Calculated properties

Cs2PtAuF6 (Fm-3m) was studied in PBE, where its ΔH_f equals -1.7 eV atom⁻¹. Within PW91, TiSnPt₂S₈ (C2/m) (remark: doubtful: it includes the strain energy of another functional's geometry) is found to have a ΔH_f of -0.6 eV atom⁻¹. Within PBE+U, CoZnFe₄O₈ (F4̄3m) is found to have a ΔH_f of -1.7 eV atom⁻¹. MnCr2O4 (Fd-3m) was studied in rSCAN (remark: doubtful: it includes the strain energy of another functional's geometry), where its ΔH_f equals -2.4 eV atom⁻¹. Within LDA, Rb6BiAs (P4/mmm) is found to have a ΔH_f of -0.4 eV atom⁻¹. Within PBE+U, Gd₂Co₃Ga₉ (Cmcm) is found to have a ΔH_f of -0.5 eV atom⁻¹. Ga₃Nb₃N₈ (Pm) was studied in PBE, where its ΔH_f equals -0.6 eV atom⁻¹. Within r2SCAN, SrAgSeBr (P4/nmm) (remark: doubtful: it includes the strain energy of another functional's geometry) is found to have a ΔH_f of -1.4 eV atom⁻¹.